Simulation summary

Formula & Space group & Case & Functional & Remark & Result & measured \\
\hline
C4 Mo3 Nb1 Ti4 & R3m & neutral C monovacancy (next to 2 Mo, 1 Nb and 3 Ti), 24 atoms per supercell, pure elements as reference & DFT-PBEsol & - & E$_f$ 2.02 eV & - \\
Br1 I3 O2 Y4 & Cm & - & vdW-DF-cx & doubtful: it includes the strain energy of another functional's geometry & E$_{mix}$ (ref. Y$_2$OBr$_2$ and Y$_2$OI$_2$, both C2/m) 3.352 meV/atom & - \\
Co7 Cu7 Ru2 & P3m1 & Fe replacing Co (site 6 of 7), 14.3% Fe doping & DFT (LDA) & - & DOS within ~0.4 eV of E$_F$ 0.912 states/eV per atom; spin polarization ratio near the Fermi energy -35.95 %; total magnetic moment per cell 11.25 Bohr magnetons; largest atomic spin magnetic moment 2.304 Bohr magnetons & - \\
S2 Sc3 Sn1 & C2/m & - & DFT-HSE06 & - & calculated VBM–CBM gap 0.00 eV & - \\
Fe3 Ru1 Y2 & P6$_3$/mmc & (10-10) facet, 4.4 Å slab & DFT-r2SCAN & - & magnetic moment 1.36 μ_B/atom & - \\
Ag2 B1 Ba1 Se4 & I-42m & (100) facet, 17.0 Å slab & DFT (LDA) & - & work function φ 5.28 eV & - \\
Ga3 Nb5 & I4/mcm & (101) facet, 9.0 Å slab & DFT-HSE06 & doubtful: it includes the strain energy of another functional's geometry & surface energy γ 2.33 J/m^2 & - \\
C10 Hf3 Ta4 Ti1 V2 & Pm & - & MACE-MPA-0 (machine-learned potential) & - & heat of formation -0.72 eV per atom & - \\
Pt1 U1 & R-3m & (11-20) facet, 7.1 Å slab & DFT (LDA) & - & DOS within ~0.2 eV of E$_F$ 2.603 states/eV per atom; spin polarization ratio near the Fermi energy 27.67 %; largest atomic spin magnetic moment 1.530 Bohr magnetons & - \\
Al1 In1 N2 & Pmm2 & Sc replacing In (site 1 of 2), site fraction 1/12 & DD-RSH-CAM & - & calculated largest gap near E$_F$ 2.500 eV; calculated HOMO-LUMO gap 2.500 eV & Al0.5In0.5N (alloy, wurtzite, P63mc): optical gap 2.56 eV (film, sputtered on sapphire, degenerate n-type 10^20-10^21 cm-3, Burstein-Moss shifted) \\
O6 Sb2 U1 & C2/m & - & HSE06+D3(BJ) & - & calculated VBM–CBM gap 2.62 eV & - \\
Ge1 In2 Pd5 & Pbam & - & DFT-PBEsol & - & volume per atom 15.8 Å³/atom & - \\
Ba1 Sb2 Th1 & R-3m & (11-20) facet, 9.2 Å slab & DFT-HSE06 & - & calculated direct band gap 0.876 eV & - \\
La2 O6 V1 Zn1 & R-3 & (11-20) facet, 8.4 Å slab & DFT-HSE06 & - & magnetic moment 0.10 μ_B/atom & - \\
P2 Pt2 Sr1 Y1 & P-3m1 & - & DFT-PBEsol & - & min. optical phonon freq. at Γ (imag. as negative) 67.82 cm-1 & - \\
O1 Sr1 Y1 & P-1 & neutral Sr monovacancy (12-fold site), 36 atoms per supercell, pure elements as reference & DFT (LDA) & doubtful: it includes the strain energy of another functional's geometry & E$_f$ 1.68 eV & - \\
Al3 In2 P4 Sb1 & R3m & (11-20) facet, 8.2 Å slab & LAK & - & ionization energy 5.37 eV & - \\
Al9 Cu1 Ni1 Pt4 & Cm & neutral Al monovacancy (site 8 of 9), 45 atoms per supercell, pure elements as reference & DFT-HSE06 & doubtful: it includes the strain energy of another functional's geometry & E$_f$ 2.05 eV & - \\
Bi4 Hf3 Ti1 & Pmmn & - & optB88-vdW & - & DOS within ~0.4 eV of E$_F$ 0.820 states/eV per atom & - \\
Ni3In & Pm-3m & Zr substituting for Ni, 1 in 24 & r2SCAN+rVV10 & - & DOS within ~0.4 eV of E$_F$ 0.826 states/eV per atom; spin polarization ratio near the Fermi energy -29.59 %; total magnetic moment per cell 3.624 Bohr magnetons; largest atomic spin magnetic moment 0.479 Bohr magnetons & - \\
CsLaTe2 & R-3m & S substituting for Te, 1 in 14 & DFT-HSE06 & - & substitution energy E$_{sub}$ -0.57 eV & - \\
Ba2 Br3 Cl4 Cs4 I1 & Amm2 & - & MACE-MPA-0 (machine-learned potential) & - & maximum zone-centre vibrational frequency of the computational cell 239.9 cm-1 & - \\
Ag1 Cr4 Se8 Zn1 & I-4m2 & - & DFT-r2SCAN & - & DOS within ~0.4 eV of E$_F$ 0.302 states/eV per atom; spin polarization ratio near the Fermi energy 49.18 %; largest atomic spin magnetic moment 3.028 Bohr magnetons & - \\
Au2 Fe1 Pt3 & C2/m & - & EAM (force field) & - & bulk modulus B$_0$ 232 GPa & - \\
O1 P1 Sc1 Sr1 & Pmc2$_1$ & Cl replacing O, site fraction 1/8 & DFT-PBEsol & - & substitution energy E$_{sub}$ 3.38 eV & - \\
N2 O1 Zr2 & C2/m & (100) facet, 15.6 Å slab & DFT-HSE06 & - & calculated direct band gap 2.943 eV & - \\
Co2Pt2Ni5 & C2/m & - & EAM (force field) & without LO-TO splitting & top zone-centre optical mode 283 cm-1 & - \\
O4 Rb1 Re1 & I4$_1$/a & (001) facet, 9.7 Å slab & DFT-PBEsol & - & ionization energy 7.57 eV & - \\
C2 Nb2 Ti1 & C2/c & (110) facet, 4.4 Å slab & DFT-r2SCAN & - & DOS within ~0.2 eV of E$_F$ 0.409 states/eV per atom & - \\
Mg3WN4 & Pmn21 & V substituting for W, 1 in 4 & optB86b-vdW+U & - & total magnetic moment per cell 0.998 Bohr magnetons; largest atomic spin magnetic moment 0.168 Bohr magnetons & - \\
TiSnTaSe6 & P3m1 & In substituting for Sn, 1 in 4 & HSEsol & - & DOS within ~0.4 eV of E$_F$ 0.264 states/eV per atom & - \\
Mg2 O8 S1 Te1 & P-4m2 & - & DFT-HSE06 & doubtful: it includes the strain energy of another functional's geometry & E$_{mix}$ (ref. MgSO$_4$ and MgTeO$_4$, both F-43m) 14.86 meV/atom & - \\